Computed values

With HSE06, we obtain for AgV7 (Im-3m) (remark: without LO-TO splitting) a highest phonon wavenumber at q = 0 (without LO–TO splitting) of 314 cm-1.

With MACE-MPA-0+D3(BJ) (machine-learned potential), we obtain for SrPtO3 (Cmcm) (remark: without LO-TO splitting) a highest phonon wavenumber at q = 0 (without LO–TO splitting) of 558 cm-1.

Calculations on BiCa4ClSe2 (I4/mmm) with MACE-MPA-0 (machine-learned potential) (remark: without LO-TO splitting) yield a highest phonon wavenumber at q = 0 (without LO–TO splitting) of 222 cm-1.

With SevenNet-l3i5 (machine-learned potential), we obtain for Ag5Co6Ir (Cmmm) (remark: without LO-TO splitting) a highest phonon wavenumber at q = 0 (without LO–TO splitting) of 242 cm-1.

With PET-MAD-S 1.6 (machine-learned potential), we obtain for C4SiTiW2 (P3m1) (remark: without LO-TO splitting) a highest phonon wavenumber at q = 0 (without LO–TO splitting) of 767 cm-1.

With SG4, we obtain for Ag2Ba (P6/mmm) (remark: without LO-TO splitting) a highest phonon wavenumber at q = 0 (without LO–TO splitting) of 133 cm-1.

With SevenNet-l3i5 (machine-learned potential), we obtain for Ge5SiTi6 (C2) (remark: without LO-TO splitting) a highest phonon wavenumber at q = 0 (without LO–TO splitting) of 384 cm-1.

Calculations on ScTe4Tl2Y (P2/m) with PBEsol (remark: without LO-TO splitting) yield a highest phonon wavenumber at q = 0 (without LO–TO splitting) of 209 cm-1.